GGA-PBEsol run on monoclinic TiWO5 in Pm finished: mean Ti-site bond distance (CN = 5) = 1.935 Å